First-principles data

Q: What does r2SCAN give for Cu6ZnAl in Fm-3m (spin-orbit: if heavy)?
A: The resistivity at 300 K of a square wire 8 nm wide in r2SCAN, with any correction for spin-orbit coupling is 13.5 μΩ cm.

Task: estimate the r2SCAN result for a (1-12) slab of Mg2AsI6Br in P-1.
Answer: surface energy 0.08 J/m²